Relaxed structures from a DFT study of WBr5 adsorbed on Si-terminated tetragonal WSi2(112) precovered with 6.4 Cl per nm²

They can include metastable forms and reference structures, such as a clean host or a free molecule. Learned potentials proposed many of the starting structures, and made any amorphous part.

A slab (Cl8Si60W24), relaxed in rev-vdW-DF2 with the first 48 atoms held:
92
Lattice="12.8777 0 0 -3.2607 9.6582 0 0 0 25" pbc="T T F"
Si 3.079 3.092 6
Si 9.518 3.092 6
Si -0.154 6.311 6
Si 6.285 6.311 6
Si 3.051 9.531 6
Si 9.49 9.531 6
Si 5.51 2.3 6.67
Si 11.949 2.3 6.67
Si 2.276 5.519 6.67
Si 8.715 5.519 6.67
Si -0.957 8.739 6.67
Si 5.482 8.739 6.67
W 1.479 1.485 7.322
W 7.918 1.485 7.322
W 4.685 4.705 7.322
W 11.124 4.705 7.322
W 1.451 7.924 7.322
W 7.89 7.924 7.322
Si 3.887 0.671 7.973
Si 10.326 0.671 7.973
Si 0.654 3.89 7.973
Si 7.093 3.89 7.973
Si 3.86 7.109 7.973
Si 10.299 7.109 7.973
Si 3.085 3.098 8.643
Si 9.524 3.098 8.643
Si -0.148 6.317 8.643
Si 6.29 6.317 8.643
Si 3.057 9.537 8.643
Si 9.496 9.537 8.643
W 5.493 2.283 9.294
W 11.932 2.283 9.294
W 2.26 5.503 9.294
W 8.699 5.503 9.294
W -0.973 8.722 9.294
W 5.465 8.722 9.294
Si 1.462 1.468 9.946
Si 7.901 1.468 9.946
Si 4.668 4.688 9.946
Si 11.107 4.688 9.946
Si 1.435 7.907 9.946
Si 7.874 7.907 9.946
Si 3.893 0.676 10.616
Si 10.332 0.676 10.616
Si 0.66 3.896 10.616
Si 7.099 3.896 10.616
Si 3.866 7.115 10.616
Si 10.304 7.115 10.616
W 3.07 3.09 11.253
W 9.509 3.09 11.253
W -0.143 6.306 11.256
W 6.296 6.306 11.256
W 3.042 9.533 11.279
W 9.481 9.533 11.279
Si 2.274 5.518 11.876
Si 8.713 5.517 11.876
Si -0.96 8.737 11.876
Si 5.479 8.737 11.876
Si 5.504 2.281 12.02
Si 11.943 2.281 12.02
Si 1.461 1.498 12.724
Si 7.901 1.498 12.724
Si 4.682 4.664 12.758
Si 11.12 4.664 12.759
Si 1.456 7.894 12.772
Si 7.895 7.894 12.771
W 3.886 7.113 13.126
W 10.325 7.113 13.126
W 3.866 0.672 13.176
W 10.306 0.672 13.176
W 0.709 3.956 13.175
W 7.149 3.956 13.175
Si 3.087 3.052 13.834
Si 9.526 3.051 13.834
Si -0.17 6.273 13.833
Si 6.269 6.273 13.833
Si 3.177 9.435 13.854
Si 9.614 9.435 13.853
Si 2.534 5.423 14.481
Si 8.973 5.423 14.481
Si -0.762 8.611 14.511
Si 5.679 8.612 14.511
Si 5.141 1.316 15.145
Si 11.58 1.317 15.146
Cl -0.088 3.129 15.453
Cl 6.351 3.129 15.453
Cl 2.453 5.428 16.572
Cl 8.892 5.427 16.572
Cl -1.025 8.485 16.582
Cl 5.416 8.485 16.583
Cl 5.032 0.799 17.13
Cl 11.473 0.798 17.131

A slab (Cl8Si60W24), relaxed in rev-vdW-DF2 with the first 48 atoms held:
92
Lattice="12.8777 0 0 -3.2607 9.6582 0 0 0 25" pbc="T T F"
Si 3.079 3.092 6
Si 9.518 3.092 6
Si -0.154 6.311 6
Si 6.285 6.311 6
Si 3.051 9.531 6
Si 9.49 9.531 6
Si 5.51 2.3 6.67
Si 11.949 2.3 6.67
Si 2.276 5.519 6.67
Si 8.715 5.519 6.67
Si -0.957 8.739 6.67
Si 5.482 8.739 6.67
W 1.479 1.485 7.322
W 7.918 1.485 7.322
W 4.685 4.705 7.322
W 11.124 4.705 7.322
W 1.451 7.924 7.322
W 7.89 7.924 7.322
Si 3.887 0.671 7.973
Si 10.326 0.671 7.973
Si 0.654 3.89 7.973
Si 7.093 3.89 7.973
Si 3.86 7.109 7.973
Si 10.299 7.109 7.973
Si 3.085 3.098 8.643
Si 9.524 3.098 8.643
Si -0.148 6.317 8.643
Si 6.29 6.317 8.643
Si 3.057 9.537 8.643
Si 9.496 9.537 8.643
W 5.493 2.283 9.294
W 11.932 2.283 9.294
W 2.26 5.503 9.294
W 8.699 5.503 9.294
W -0.973 8.722 9.294
W 5.465 8.722 9.294
Si 1.462 1.468 9.946
Si 7.901 1.468 9.946
Si 4.668 4.688 9.946
Si 11.107 4.688 9.946
Si 1.435 7.907 9.946
Si 7.874 7.907 9.946
Si 3.893 0.676 10.616
Si 10.332 0.676 10.616
Si 0.66 3.896 10.616
Si 7.099 3.896 10.616
Si 3.866 7.115 10.616
Si 10.304 7.115 10.616
W 3.044 9.531 11.242
W 3.079 3.095 11.258
W 9.498 3.087 11.27
W -0.14 6.306 11.262
W 6.29 6.296 11.26
W 9.487 9.539 11.277
Si 5.457 2.334 11.872
Si 2.281 5.514 11.891
Si 8.706 5.513 11.88
Si -0.955 8.741 11.878
Si 5.441 8.735 11.904
Si 11.962 2.28 12.025
Si 1.469 7.926 12.648
Si 7.986 1.427 12.661
Si 1.479 1.489 12.737
Si 4.661 4.665 12.797
Si 11.144 4.675 12.763
Si 7.892 7.886 12.782
W 10.32 7.117 13.123
W 3.906 0.655 13.166
W 10.334 0.666 13.182
W 7.129 3.94 13.217
W 0.727 3.956 13.182
W 3.88 7.136 13.16
Si 9.55 3.057 13.849
Si -0.151 6.295 13.844
Si 6.28 6.262 13.828
Si 3.095 2.979 13.882
Si 9.617 9.44 13.853
Si 6.082 1.653 14.089
Si 2.547 5.401 14.495
Si 9.029 5.403 14.484
Si -0.794 8.624 14.509
Si 5.757 8.573 14.516
Si 2.737 8.995 14.495
Si 11.577 1.336 15.158
Cl -0.07 3.137 15.448
Cl 6.466 3.139 15.656
Cl 2.343 8.891 16.546
Cl 2.539 5.269 16.582
Cl 8.917 5.465 16.567
Cl 5.724 8.326 16.588
Cl -1.105 8.645 16.576
Cl 11.471 0.88 17.156

A slab (Cl8Si60W24), relaxed in rev-vdW-DF2 with the first 48 atoms held:
92
Lattice="12.8777 0 0 -3.2607 9.6582 0 0 0 25" pbc="T T F"
Si 3.079 3.092 6
Si 9.518 3.092 6
Si -0.154 6.311 6
Si 6.285 6.311 6
Si 3.051 9.531 6
Si 9.49 9.531 6
Si 5.51 2.3 6.67
Si 11.949 2.3 6.67
Si 2.276 5.519 6.67
Si 8.715 5.519 6.67
Si -0.957 8.739 6.67
Si 5.482 8.739 6.67
W 1.479 1.485 7.322
W 7.918 1.485 7.322
W 4.685 4.705 7.322
W 11.124 4.705 7.322
W 1.451 7.924 7.322
W 7.89 7.924 7.322
Si 3.887 0.671 7.973
Si 10.326 0.671 7.973
Si 0.654 3.89 7.973
Si 7.093 3.89 7.973
Si 3.86 7.109 7.973
Si 10.299 7.109 7.973
Si 3.085 3.098 8.643
Si 9.524 3.098 8.643
Si -0.148 6.317 8.643
Si 6.29 6.317 8.643
Si 3.057 9.537 8.643
Si 9.496 9.537 8.643
W 5.493 2.283 9.294
W 11.932 2.283 9.294
W 2.26 5.503 9.294
W 8.699 5.503 9.294
W -0.973 8.722 9.294
W 5.465 8.722 9.294
Si 1.462 1.468 9.946
Si 7.901 1.468 9.946
Si 4.668 4.688 9.946
Si 11.107 4.688 9.946
Si 1.435 7.907 9.946
Si 7.874 7.907 9.946
Si 3.893 0.676 10.616
Si 10.332 0.676 10.616
Si 0.66 3.896 10.616
Si 7.099 3.896 10.616
Si 3.866 7.115 10.616
Si 10.304 7.115 10.616
W 3.076 3.087 11.243
W 9.477 9.535 11.228
W 9.523 3.083 11.285
W -0.137 6.327 11.319
W 6.28 6.314 11.257
W 3.056 9.535 11.255
Si 5.514 2.299 11.869
Si 2.26 5.516 11.906
Si 8.727 5.517 11.882
Si -0.955 8.734 11.904
Si 5.462 8.733 11.88
Si 11.934 2.291 12.034
Si 1.416 1.477 12.746
Si 11.114 4.675 12.682
Si 1.466 7.946 12.66
Si 7.851 7.884 12.743
Si 7.887 1.467 12.782
Si 4.65 4.66 12.781
W 3.916 0.704 13.137
W 7.097 3.912 13.139
W 3.89 7.125 13.14
W 10.308 7.144 13.145
W 10.322 0.641 13.184
W 0.725 3.966 13.202
Si 3.089 3.008 13.827
Si 9.403 9.505 13.804
Si 9.423 3.218 13.872
Si 6.226 6.267 13.856
Si 2.982 9.457 13.865
Si -0.383 6.169 14.019
Si 5.628 2.295 14.486
Si 2.635 5.378 14.522
Si 8.608 5.78 14.517
Si 5.488 8.775 14.512
Si -1.188 9.209 14.526
Si 10.975 1.924 15.156
Cl -0.089 3.119 15.474
Cl 0.41 6.929 15.87
Cl 3.023 4.974 16.548
Cl 5.629 2.231 16.568
Cl 8.584 5.674 16.6
Cl 5.355 8.554 16.582
Cl -1.5 9.608 16.566
Cl 10.442 1.797 17.133

A slab (Br5Cl8Si60W25, net moment 1.4 μB), relaxed in rev-vdW-DF2 with the first 48 atoms held:
98
Lattice="12.8777 0 0 -3.2607 9.6582 0 0 0 30" pbc="T T F"
Si 3.079 3.092 6
Si 9.518 3.092 6
Si -0.154 6.311 6
Si 6.285 6.311 6
Si 3.051 9.531 6
Si 9.49 9.531 6
Si 5.51 2.3 6.67
Si 11.949 2.3 6.67
Si 2.276 5.519 6.67
Si 8.715 5.519 6.67
Si -0.957 8.739 6.67
Si 5.482 8.739 6.67
W 1.479 1.485 7.321
W 7.918 1.485 7.321
W 4.685 4.705 7.321
W 11.124 4.705 7.321
W 1.451 7.924 7.321
W 7.89 7.924 7.321
Si 3.887 0.671 7.973
Si 10.326 0.671 7.973
Si 0.654 3.89 7.973
Si 7.093 3.89 7.973
Si 3.86 7.109 7.973
Si 10.299 7.109 7.973
Si 3.085 3.098 8.643
Si 9.524 3.098 8.643
Si -0.148 6.317 8.643
Si 6.29 6.317 8.643
Si 3.057 9.537 8.643
Si 9.496 9.537 8.643
W 5.493 2.283 9.294
W 11.932 2.283 9.294
W 2.26 5.503 9.294
W 8.699 5.503 9.294
W -0.973 8.722 9.294
W 5.465 8.722 9.294
Si 1.462 1.468 9.946
Si 7.901 1.468 9.946
Si 4.668 4.688 9.946
Si 11.107 4.688 9.946
Si 1.435 7.907 9.946
Si 7.874 7.907 9.946
Si 3.893 0.676 10.616
Si 10.332 0.676 10.616
Si 0.66 3.896 10.616
Si 7.099 3.896 10.616
Si 3.866 7.115 10.616
Si 10.304 7.115 10.616
W 3.066 3.087 11.241
W 3.042 9.524 11.238
W 9.508 3.09 11.252
W -0.142 6.309 11.254
W 6.289 6.31 11.257
W 9.488 9.537 11.277
Si 2.276 5.514 11.87
Si 8.707 5.514 11.878
Si 5.475 8.748 11.862
Si -0.948 8.751 11.883
Si 5.505 2.278 12.011
Si 11.944 2.285 12.017
Si 1.481 1.512 12.727
Si 7.87 1.479 12.803
Si 4.676 4.679 12.751
Si 11.111 4.662 12.758
Si 1.455 7.891 12.777
Si 7.888 7.899 12.786
W 3.882 7.131 13.128
W 10.326 7.113 13.123
W 3.907 0.674 13.21
W 10.313 0.68 13.185
W 7.126 3.948 13.188
W 0.705 3.956 13.183
Si 3.09 3.083 13.818
Si 9.506 3.062 13.839
Si -0.178 6.265 13.824
Si 6.253 6.285 13.838
Si 9.645 9.431 13.831
Si 3.072 9.499 13.84
Si 5.564 8.704 14.44
Si 2.477 5.486 14.474
Si 8.909 5.47 14.478
Si -0.716 8.582 14.522
Si 11.658 1.315 15.101
Si 4.638 1.422 15.468
Cl 6.183 3.14 15.45
Cl -0.117 3.15 15.505
Cl 2.325 5.63 16.55
Cl 8.824 5.564 16.565
Cl -0.93 8.402 16.596
Cl 5.665 0.167 16.819
Cl 3.291 2.306 16.828
Br 5.542 8.162 16.788
Cl 11.98 0.424 17.047
Br 9.014 2.002 17.091
W 9.835 0.282 18.63
Br 7.792 7.95 19.344
Br 7.835 0.009 19.934
Br 10.909 1.818 20.16

A slab (Br5Cl8Si60W25, net moment 1.8 μB), relaxed in rev-vdW-DF2 with the first 48 atoms held:
98
Lattice="12.8777 0 0 -3.2607 9.6582 0 0 0 30" pbc="T T F"
Si 3.079 3.092 6
Si 9.518 3.092 6
Si -0.154 6.311 6
Si 6.285 6.311 6
Si 3.051 9.531 6
Si 9.49 9.531 6
Si 5.51 2.3 6.67
Si 11.949 2.3 6.67
Si 2.276 5.519 6.67
Si 8.715 5.519 6.67
Si -0.957 8.739 6.67
Si 5.482 8.739 6.67
W 1.479 1.485 7.321
W 7.918 1.485 7.321
W 4.685 4.705 7.321
W 11.124 4.705 7.321
W 1.451 7.924 7.321
W 7.89 7.924 7.321
Si 3.887 0.671 7.973
Si 10.326 0.671 7.973
Si 0.654 3.89 7.973
Si 7.093 3.89 7.973
Si 3.86 7.109 7.973
Si 10.299 7.109 7.973
Si 3.085 3.098 8.643
Si 9.524 3.098 8.643
Si -0.148 6.317 8.643
Si 6.29 6.317 8.643
Si 3.057 9.537 8.643
Si 9.496 9.537 8.643
W 5.493 2.283 9.294
W 11.932 2.283 9.294
W 2.26 5.503 9.294
W 8.699 5.503 9.294
W -0.973 8.722 9.294
W 5.465 8.722 9.294
Si 1.462 1.468 9.946
Si 7.901 1.468 9.946
Si 4.668 4.688 9.946
Si 11.107 4.688 9.946
Si 1.435 7.907 9.946
Si 7.874 7.907 9.946
Si 3.893 0.676 10.616
Si 10.332 0.676 10.616
Si 0.66 3.896 10.616
Si 7.099 3.896 10.616
Si 3.866 7.115 10.616
Si 10.304 7.115 10.616
W 3.066 3.089 11.24
W 3.044 9.526 11.239
W 9.485 9.528 11.247
W 9.511 3.088 11.25
W -0.149 6.311 11.26
W 6.288 6.312 11.258
Si 2.274 5.512 11.874
Si 8.716 5.508 11.871
Si -0.953 8.762 11.882
Si 5.475 8.754 11.86
Si 5.502 2.285 12.01
Si 11.95 2.288 12.001
Si 1.456 1.488 12.8
Si 7.882 1.486 12.793
Si 4.671 4.675 12.765
Si 11.118 4.682 12.762
Si 1.442 7.896 12.792
Si 7.88 7.898 12.776
W 3.879 7.136 13.134
W 10.314 7.133 13.127
W 3.911 0.679 13.208
W 10.34 0.671 13.182
W 0.7 3.949 13.191
W 7.13 3.947 13.19
Si 3.088 3.091 13.82
Si 9.516 3.124 13.816
Si -0.198 6.28 13.838
Si 6.239 6.292 13.836
Si 3.069 9.509 13.835
Si 9.543 9.497 13.823
Si 5.547 8.74 14.431
Si 2.434 5.516 14.479
Si 8.775 5.604 14.473
Si -0.82 8.672 14.511
Si 11.172 1.52 15.289
Si 4.642 1.435 15.467
Cl -0.161 3.089 15.518
Cl 6.246 3.101 15.462
Cl 2.304 5.659 16.556
Cl 8.714 5.689 16.561
Cl -0.959 8.45 16.588
Cl 5.646 0.162 16.821
Cl 3.312 2.348 16.824
Br 5.562 8.276 16.811
Cl 11.998 0.105 16.881
Br 9.613 2.268 17.015
W 10.174 0.21 18.591
Br 7.679 7.777 19.567
Br 8.065 0.509 19.731
Br 11.53 1.629 20.005

A slab (Br5Cl8Si60W25, net moment 1.2 μB), relaxed in rev-vdW-DF2 with the first 48 atoms held:
98
Lattice="12.8777 0 0 -3.2607 9.6582 0 0 0 30" pbc="T T F"
Si 3.079 3.092 6
Si 9.518 3.092 6
Si -0.154 6.311 6
Si 6.285 6.311 6
Si 3.051 9.531 6
Si 9.49 9.531 6
Si 5.51 2.3 6.67
Si 11.949 2.3 6.67
Si 2.276 5.519 6.67
Si 8.715 5.519 6.67
Si -0.957 8.739 6.67
Si 5.482 8.739 6.67
W 1.479 1.485 7.321
W 7.918 1.485 7.321
W 4.685 4.705 7.321
W 11.124 4.705 7.321
W 1.451 7.924 7.321
W 7.89 7.924 7.321
Si 3.887 0.671 7.973
Si 10.326 0.671 7.973
Si 0.654 3.89 7.973
Si 7.093 3.89 7.973
Si 3.86 7.109 7.973
Si 10.299 7.109 7.973
Si 3.085 3.098 8.643
Si 9.524 3.098 8.643
Si -0.148 6.317 8.643
Si 6.29 6.317 8.643
Si 3.057 9.537 8.643
Si 9.496 9.537 8.643
W 5.493 2.283 9.294
W 11.932 2.283 9.294
W 2.26 5.503 9.294
W 8.699 5.503 9.294
W -0.973 8.722 9.294
W 5.465 8.722 9.294
Si 1.462 1.468 9.946
Si 7.901 1.468 9.946
Si 4.668 4.688 9.946
Si 11.107 4.688 9.946
Si 1.435 7.907 9.946
Si 7.874 7.907 9.946
Si 3.893 0.676 10.616
Si 10.332 0.676 10.616
Si 0.66 3.896 10.616
Si 7.099 3.896 10.616
Si 3.866 7.115 10.616
Si 10.304 7.115 10.616
W 3.057 3.077 11.211
W 9.507 3.089 11.247
W 3.044 9.518 11.233
W -0.14 6.305 11.277
W 6.283 6.31 11.254
W 9.483 9.536 11.279
Si 8.727 5.508 11.866
Si -0.939 8.755 11.874
Si 5.467 8.751 11.858
Si 5.498 2.304 11.999
Si 11.925 2.295 11.987
Si 2.279 5.494 12.017
Si 1.473 1.493 12.748
Si 1.486 7.918 12.725
Si 7.871 1.479 12.809
Si 4.65 4.68 12.787
Si 11.109 4.671 12.787
Si 7.889 7.892 12.754
W 10.325 0.663 13.15
W 10.315 7.143 13.124
W 3.91 0.686 13.192
W 0.685 3.896 13.241
W 7.153 3.942 13.178
W 3.936 7.182 13.169
Si 3.108 3.132 13.808
Si 6.305 6.277 13.804
Si -0.248 6.412 13.82
Si 3.06 9.555 13.821
Si 9.529 3.056 13.856
Si 9.519 9.493 13.869
Si 5.629 8.722 14.413
Si 8.899 5.499 14.457
Si -0.962 8.861 14.504
Si 1.419 5.355 15.115
Si 11.185 1.185 15.382
Si 4.619 1.499 15.442
Cl -0.213 2.88 15.413
Cl 6.162 3.206 15.423
Cl 3.26 6.416 15.483
Cl 8.791 5.569 16.544
Cl -0.885 8.583 16.573
Cl 5.656 0.271 16.824
Cl 3.293 2.444 16.809
Br 5.73 8.413 16.78
Br 8.914 2.285 16.936
Cl 0.809 5.359 17.094
W 10.624 0.732 17.882
Br 9 8.653 17.938
Br 12.047 2.412 18.858
Br 9.149 0.413 19.825

A slab (Br5Cl8Si60W25, net moment 1.5 μB), relaxed in rev-vdW-DF2 with the first 48 atoms held:
98
Lattice="12.8777 0 0 -3.2607 9.6582 0 0 0 30" pbc="T T F"
Si 3.079 3.092 6
Si 9.518 3.092 6
Si -0.154 6.311 6
Si 6.285 6.311 6
Si 3.051 9.531 6
Si 9.49 9.531 6
Si 5.51 2.3 6.67
Si 11.949 2.3 6.67
Si 2.276 5.519 6.67
Si 8.715 5.519 6.67
Si -0.957 8.739 6.67
Si 5.482 8.739 6.67
W 1.479 1.485 7.321
W 7.918 1.485 7.321
W 4.685 4.705 7.321
W 11.124 4.705 7.321
W 1.451 7.924 7.321
W 7.89 7.924 7.321
Si 3.887 0.671 7.973
Si 10.326 0.671 7.973
Si 0.654 3.89 7.973
Si 7.093 3.89 7.973
Si 3.86 7.109 7.973
Si 10.299 7.109 7.973
Si 3.085 3.098 8.643
Si 9.524 3.098 8.643
Si -0.148 6.317 8.643
Si 6.29 6.317 8.643
Si 3.057 9.537 8.643
Si 9.496 9.537 8.643
W 5.493 2.283 9.294
W 11.932 2.283 9.294
W 2.26 5.503 9.294
W 8.699 5.503 9.294
W -0.973 8.722 9.294
W 5.465 8.722 9.294
Si 1.462 1.468 9.946
Si 7.901 1.468 9.946
Si 4.668 4.688 9.946
Si 11.107 4.688 9.946
Si 1.435 7.907 9.946
Si 7.874 7.907 9.946
Si 3.893 0.676 10.616
Si 10.332 0.676 10.616
Si 0.66 3.896 10.616
Si 7.099 3.896 10.616
Si 3.866 7.115 10.616
Si 10.304 7.115 10.616
W 3.069 3.086 11.244
W 3.039 9.524 11.239
W 9.509 3.091 11.253
W -0.143 6.312 11.252
W 6.29 6.308 11.256
W 9.488 9.536 11.284
Si 2.283 5.513 11.862
Si 8.706 5.516 11.882
Si 5.477 8.746 11.871
Si -0.956 8.754 11.882
Si 5.505 2.28 12.012
Si 11.946 2.283 12.017
Si 1.475 1.504 12.749
Si 11.113 4.668 12.747
Si 7.879 1.477 12.786
Si 4.679 4.674 12.766
Si 1.452 7.894 12.771
Si 7.886 7.899 12.785
W 3.882 7.128 13.12
W 10.322 7.117 13.131
W 3.905 0.671 13.21
W 10.312 0.674 13.172
W 7.136 3.944 13.184
W 0.708 3.963 13.176
Si 3.093 3.094 13.823
Si 9.516 3.056 13.837
Si -0.182 6.276 13.817
Si 6.253 6.276 13.837
Si 3.112 9.483 13.823
Si 9.617 9.447 13.864
Si 8.944 5.434 14.486
Si 2.416 5.547 14.458
Si -0.745 8.6 14.518
Si 5.62 8.663 14.498
Si 11.567 1.338 15.145
Si 4.804 1.36 15.396
Cl -0.132 3.177 15.443
Cl 6.273 3.077 15.477
Cl 2.265 5.74 16.533
Cl 8.866 5.439 16.581
Cl -0.947 8.402 16.596
Cl 5.526 8.415 16.573
Cl 5.698 0.181 16.878
Br 3.08 2.3 16.886
Cl 11.474 0.845 17.141
Br 5.268 4.281 18.785
Br 1.176 3.615 19.347
W 3.459 2.889 19.514
Br 3.789 0.559 19.902
Br 3.664 3.524 21.846

A slab (Br5Cl8Si60W25), relaxed in rev-vdW-DF2 with the first 48 atoms held:
98
Lattice="12.8777 0 0 -3.2607 9.6582 0 0 0 30" pbc="T T F"
Si 3.079 3.092 6
Si 9.518 3.092 6
Si -0.154 6.311 6
Si 6.285 6.311 6
Si 3.051 9.531 6
Si 9.49 9.531 6
Si 5.51 2.3 6.67
Si 11.949 2.3 6.67
Si 2.276 5.519 6.67
Si 8.715 5.519 6.67
Si -0.957 8.739 6.67
Si 5.482 8.739 6.67
W 1.479 1.485 7.321
W 7.918 1.485 7.321
W 4.685 4.705 7.321
W 11.124 4.705 7.321
W 1.451 7.924 7.321
W 7.89 7.924 7.321
Si 3.887 0.671 7.973
Si 10.326 0.671 7.973
Si 0.654 3.89 7.973
Si 7.093 3.89 7.973
Si 3.86 7.109 7.973
Si 10.299 7.109 7.973
Si 3.085 3.098 8.643
Si 9.524 3.098 8.643
Si -0.148 6.317 8.643
Si 6.29 6.317 8.643
Si 3.057 9.537 8.643
Si 9.496 9.537 8.643
W 5.493 2.283 9.294
W 11.932 2.283 9.294
W 2.26 5.503 9.294
W 8.699 5.503 9.294
W -0.973 8.722 9.294
W 5.465 8.722 9.294
Si 1.462 1.468 9.946
Si 7.901 1.468 9.946
Si 4.668 4.688 9.946
Si 11.107 4.688 9.946
Si 1.435 7.907 9.946
Si 7.874 7.907 9.946
Si 3.893 0.676 10.616
Si 10.332 0.676 10.616
Si 0.66 3.896 10.616
Si 7.099 3.896 10.616
Si 3.866 7.115 10.616
Si 10.304 7.115 10.616
W 6.277 6.308 11.235
W 9.484 9.527 11.243
W 3.082 3.076 11.261
W 9.501 3.098 11.347
W -0.138 6.3 11.277
W 3.046 9.543 11.261
Si 5.449 2.351 11.892
Si 2.275 5.505 11.885
Si -0.953 8.743 11.869
Si 5.466 8.72 11.925
Si 11.946 2.266 12.037
Si 8.685 5.497 12.045
Si 8.049 1.382 12.569
Si 1.456 7.924 12.556
Si 1.475 1.432 12.733
Si 4.656 4.723 12.69
Si 11.161 4.693 12.675
Si 7.949 7.897 12.752
W 3.87 7.133 13.147
W 10.389 7.129 13.127
W 3.939 0.598 13.217
W 10.376 0.656 13.24
W 0.694 3.91 13.166
W 7.03 3.943 13.306
Si 2.999 3.295 13.795
Si 6.35 6.335 13.785
Si 9.558 9.464 13.826
Si -0.107 6.282 13.899
Si 6.278 1.499 14.032
Si 9.411 3 13.971
Si 2.302 5.624 14.535
Si -0.925 8.686 14.485
Si 2.564 8.813 14.504
Si 5.77 8.544 14.556
Si 9.99 5.65 15.097
Si 11.322 1.345 15.422
Cl 3.515 1.956 15.409
Cl 0.108 2.882 15.391
Br 5.829 4.457 15.705
W 8.287 3.928 16.013
Br 7.27 1.569 16.318
Cl -1.167 5.619 16.401
Cl 2.201 8.588 16.543
Cl -1.029 8.855 16.549
Cl 2.374 5.23 16.593
Cl 5.619 8.282 16.628
Br 8.439 6.455 16.689
Cl 12.077 0.122 16.945
Br 10.247 2.702 17.153
Br 7.58 3.928 18.554

A slab (Br5Cl8Si60W25, net moment 1 μB), relaxed in rev-vdW-DF2 with the first 48 atoms held:
98
Lattice="12.8777 0 0 -3.2607 9.6582 0 0 0 30" pbc="T T F"
Si 3.079 3.092 6
Si 9.518 3.092 6
Si -0.154 6.311 6
Si 6.285 6.311 6
Si 3.051 9.531 6
Si 9.49 9.531 6
Si 5.51 2.3 6.67
Si 11.949 2.3 6.67
Si 2.276 5.519 6.67
Si 8.715 5.519 6.67
Si -0.957 8.739 6.67
Si 5.482 8.739 6.67
W 1.479 1.485 7.321
W 7.918 1.485 7.321
W 4.685 4.705 7.321
W 11.124 4.705 7.321
W 1.451 7.924 7.321
W 7.89 7.924 7.321
Si 3.887 0.671 7.973
Si 10.326 0.671 7.973
Si 0.654 3.89 7.973
Si 7.093 3.89 7.973
Si 3.86 7.109 7.973
Si 10.299 7.109 7.973
Si 3.085 3.098 8.643
Si 9.524 3.098 8.643
Si -0.148 6.317 8.643
Si 6.29 6.317 8.643
Si 3.057 9.537 8.643
Si 9.496 9.537 8.643
W 5.493 2.283 9.294
W 11.932 2.283 9.294
W 2.26 5.503 9.294
W 8.699 5.503 9.294
W -0.973 8.722 9.294
W 5.465 8.722 9.294
Si 1.462 1.468 9.946
Si 7.901 1.468 9.946
Si 4.668 4.688 9.946
Si 11.107 4.688 9.946
Si 1.435 7.907 9.946
Si 7.874 7.907 9.946
Si 3.893 0.676 10.616
Si 10.332 0.676 10.616
Si 0.66 3.896 10.616
Si 7.099 3.896 10.616
Si 3.866 7.115 10.616
Si 10.304 7.115 10.616
W 3.07 3.089 11.252
W 9.509 3.09 11.253
W -0.143 6.306 11.259
W 6.297 6.306 11.256
W 3.042 9.534 11.279
W 9.481 9.533 11.277
Si 2.273 5.518 11.875
Si 8.713 5.517 11.877
Si -0.959 8.736 11.875
Si 5.48 8.737 11.876
Si 5.505 2.282 12.021
Si 11.943 2.282 12.02
Si 1.461 1.498 12.723
Si 7.9 1.498 12.725
Si 4.682 4.665 12.758
Si 11.122 4.665 12.759
Si 1.458 7.894 12.773
Si 7.895 7.893 12.771
W 3.887 7.114 13.123
W 10.325 7.113 13.127
W 3.866 0.673 13.177
W 10.306 0.672 13.175
W 0.71 3.955 13.177
W 7.148 3.956 13.176
Si 3.086 3.049 13.833
Si 9.526 3.05 13.834
Si -0.169 6.274 13.84
Si 6.269 6.273 13.835
Si 9.617 9.434 13.847
Si 3.179 9.435 13.855
Si 2.548 5.413 14.471
Si 8.978 5.418 14.483
Si -0.769 8.619 14.508
Si 5.678 8.611 14.512
Si 5.142 1.314 15.147
Si 11.585 1.304 15.143
Cl -0.091 3.124 15.461
Cl 6.348 3.128 15.456
Cl 2.511 5.428 16.559
Cl 8.903 5.416 16.576
Cl -1.053 8.533 16.587
Cl 5.407 8.483 16.583
Cl 11.491 0.741 17.113
Cl 5.031 0.796 17.136
Br -0.647 5.588 18.756
Br 1.668 2.235 18.953
W 0.495 3.975 20.108
Br 2.527 5.385 20.107
Br 11.326 2.598 20.203
Br 0.475 4.092 22.509
